DFT results

clean Al(111) + 14.5 F/nm², recoil ejection of AlF from the surface, Al at z<sub>top</sub> − 1.46 Å (z<sub>top</sub> = highest atom), AlF kicked as one unit along the outward normal, bonded to the surface via 1 Al-Al and 4 Al-F, A = 0.83 nm², T = 0 K by r²SCAN molecular dynamics (remark: not checked against measurements) → outward translational energy of desorbed AlF<sub>2</sub> (estimated, 8.315 eV recoil) 0.08 eV, outward translational energy of desorbed AlF<sub>2</sub> (estimated, 9.903 eV recoil) 1.59 eV, outward translational energy of desorbed AlF<sub>2</sub> (estimated, 11.68 eV recoil) 2.47 eV
trimolybdenum silicide (Mo<sub>3</sub>Si) (Pm-3n), interstitial Br (Br<sub>i</sub>) diffusion by r²SCAN + harmonic transition-state theory (remark: not checked against measurements; the small cell strains the interstitial, raising its energy; the small cell strains the saddle, raising its energy; most of the impurity would be trapped at vacancies, so a measured diffusivity would be lower) → log₁₀[D(100 °C)/(m² s⁻¹)] -8.7, log₁₀[D(400 °C)/(m² s⁻¹)] -7.9, log₁₀[D(800 °C)/(m² s⁻¹)] -7.6, diffusion E<sub>a</sub> (local Arrhenius slope, 400 °C) 0.12 eV, log10 of the diffusion pre-exponential factor D<sub>0</sub> (m²/s) at 400 °C -7.0